DFT results

According to DFT (r2SCAN), the (310) surface of Gd3(BO3)2F3 (C2/c) has a surface energy of 0.78 J/m2.
According to DFT (r2SCAN), the (1 1 1) face of double perovskite La2MgPtO6 has a surface energy of 1.51 J/m2.
According to DFT (r2SCAN), the (1 1 0) face of Nb4CrSi3 (I4/mcm, No. 140) has a surface energy of 2.44 J/m2.
At the DFT (r2SCAN) level, the (1 1 0) face of PrFe2GeC (Cmcm, No. 63) shows a surface energy of 1.82 J/m2.
At the DFT (r2SCAN) level, the (111) surface of Co5SiB2 (I4/mcm) shows a surface energy of 2.53 J/m2.
According to DFT (r2SCAN), the (0 1 0) face of Ba3MoO6 (P21/c, No. 14) has a surface energy of 0.65 J/m2.
According to r²SCAN+rVV10, the (210) surface of Hg4Se3S (Pmn21) (remark: perhaps lowered by a distortion) has a surface energy of 0.27 J/m2.
According to DFT (r2SCAN), the (0001) surface of Li3YNi8 (R3m) has a surface energy of 1.55 J/m2.
According to RPBE, the (1 1 0) face of Pd4S (P-421c, No. 114) has a surface energy of 0.82 J/m2.
At the DFT (r2SCAN) level, the (1 0 0) face of Pd5HgP (P4/mmm, No. 123) shows a surface energy of 1.38 J/m2.
According to DFT (r2SCAN), the (110) surface of Ni8Si (I4/mmm) has a surface energy of 2.43 J/m2.
According to DFT (r2SCAN), the (3 0 -1) face of Lu12NbSb3O28 (C2/m, No. 12) has a surface energy of 1.01 J/m2.
According to r²SCAN+rVV10, the (110) surface of MgHg4Te5 (Cmc21) has a surface energy of 0.23 J/m2.
According to DFT (r2SCAN), the (2 1 0) face of La32GeN31 (Pm-3m, No. 221) has a surface energy of 0.74 J/m2.
At the DFT (r2SCAN) level, the (3 3 1) face of Bi2Ir2O7 pyrochlore shows a surface energy of 1.17 J/m2.
According to DFT (r2SCAN), the (101) surface of Ba3IrAu (P21/m) has a surface energy of 0.30 J/m2.
At the r²SCAN+rVV10 level, the (1 -1 0) face of RuTe7Se32 (P1, No. 1) (remark: may be polar) shows a surface energy of 0.24 J/m2.
According to r²SCAN+rVV10, the (10-12) surface of CeAgZnAs2 (P3m1) has a surface energy of 0.77 J/m2.
At the DFT (r2SCAN) level, the (10-10) face of Al3BC (P63/mmc, No. 194) shows a surface energy of 1.78 J/m2.
At the DFT (r2SCAN) level, the (2 0 1) face of Ta4NiAl (P4/nbm, No. 125) (spin-restricted) shows a surface energy of 2.82 J/m2.
At the DFT (r2SCAN) level, the (1 0 0) face of CaTi5O11 (P21/c, No. 14) shows a surface energy of 0.94 J/m2.
According to DFT (r2SCAN), the (1 1 4) face of CaAl2Si2 (I4/mmm, No. 139) has a surface energy of 0.59 J/m2.
According to r²SCAN+U, the (1 1 1) face of LiCdVO4 (Cmcm, No. 63) has a surface energy of 0.78 J/m2.
According to DFT (r2SCAN), the (1 1 2) face of BaCu2Sb2 (P4/nmm, No. 129) has a surface energy of 0.54 J/m2.